Simulation summary

* Li2Ti2O5 in Ccc2: HSE06 hybrid DFT computed E_g^dir 5.76 eV, density ρ 2.54 g/cm³, energy above the convex hull of competing phases 49 meV/atom [experimental value: Li2Ti2O5 (cubic): density = 3.5 g/cm³]
* cubic MnPt₆Cu in Fm3̄m, (331) face: r2SCAN meta-GGA surface energy 1.98 J m-2